DFT results

r2SCAN+rVV10 run on CsLiLa2Te4 [Cmcm] finished: first-neighbor distance r(Li–Te) = 2.74 Å, first-neighbor distance r(La–Te) = 3.19 Å, first-neighbor distance r(Cs–Te) = 3.74 Å
DFT (r2SCAN) run on Ni3S4 (trinickel tetrasulfide) [#12] finished: 3d-projected electron count per Ni site in the occupied bands = 8.5, Ni 3d-band center vs. E_F (occupied states) = -2.72 eV, 3p-projected electron count per S site in the occupied bands = 4.6, S 3p-band center vs. E_F (occupied states) = -4.15 eV
r2SCAN+rVV10 run on USn2Se4 [#55], 119Sn Mössbauer effect finished: tin isomer shift referenced to SnO2 or CaSnO3 = 3.46 mm/s, QS(Sn) = 0.57 mm/s, principal EFG component V_zz at the Sn site = -6.87 ×10²¹ V/m², quadrupole asymmetry parameter for tin = 0.00
r2SCAN+rVV10 run on Sr2AlSbSe5 [#36] finished: absolute value of the nuclear quadrupole coupling constant of antimony = 149 MHz, highest ν_NQR(Sb) = 44.5 MHz
DFT (r2SCAN) run on Zn8Ga2Al [#12] finished: mean Bader atomic volume of zinc = 15.4 Å3, mean Bader atomic volume of gallium = 17.8 Å3, mean Bader atomic volume of aluminum = 11.8 Å3
DFT (r2SCAN) run on ZnMnTiS4 [#74] finished: principal EFG component V_zz at the Zn site = 1.21 ×10²¹ V/m², quadrupole asymmetry parameter for zinc = 0.09, absolute value of the nuclear quadrupole coupling constant of zinc = 3.56 MHz, highest ν_NQR(Zn) = 1.07 MHz, principal EFG component V_zz at the Mn site = 1.91 ×10²¹ V/m², quadrupole asymmetry parameter for manganese = 0.05
DFT (r2SCAN) run on CsPO2F2 (cesium difluorophosphate) [#62] finished: avg. Bader charge (Cs) = 0.93 e, avg. Bader charge (P) = 3.87 e, avg. Bader charge (O) = -1.55 e, avg. Bader charge (F) = -0.85 e
DFT (r2SCAN) run on K2BaNb2O7 [#139] finished: avg. Bader charge (K) = 0.85 e, avg. Bader charge (Ba) = 1.58 e, avg. Bader charge (Nb) = 2.83 e, avg. Bader charge (O) = -1.28 e
DFT (r2SCAN) run on La3PtIn [#12] finished: B_0 = 37 GPa
r2SCAN+rVV10 run on InSn2Se3 [Immm] finished: intensity reflection coefficient at 450 nm = 58 %, intensity reflection coefficient at 550 nm = 58 %, intensity reflection coefficient at 633 nm = 54 %, intensity reflection coefficient at 650 nm = 53 %
DFT (r2SCAN) run on Rb2ScF5 [#12] finished: V/N = 17 A^3/atom
r2SCAN+rVV10 run on La6AsP2Se3 [C2/m] finished: first-neighbor distance r(La–P) = 2.97 Å, first-neighbor distance r(La–As) = 3.01 Å, first-neighbor distance r(La–Se) = 3.07 Å
DFT (r2SCAN) run on Mg6Pd3Ag [#11] finished: palladium 4d density of states at the Fermi energy per eV per palladium atom = 0.15, silver 4d density of states at the Fermi energy per eV per silver atom = 0.030
r2SCAN+rVV10 run on AsOF [#9] finished: modulus of rigidity (G) = 8.8 GPa, E-modulus = 22.6 GPa, Poisson coefficient = 0.28, ρ = 3.84 g/cc, bulk modulus = 15.5 GPa, A_U = 4.3
DFT (r2SCAN) run on Cr2CoB2 [#65] finished: ρλ along the worst axis = 20.6 ×10⁻¹⁶ Ω m², degree of spin polarization of the current = -23 %
r2SCAN with spin–orbit coupling run on BaZnOS (barium zinc oxysulfide) [#63] finished: energy separation of the spin-split valence bands = 0.00 meV, coefficient α of the SOC-induced valence-band spin splitting = 0.00 eV Å, magnitude of the conduction-band spin splitting = 0.00 meV, spin-splitting coefficient α_CB = 0.00 eV Å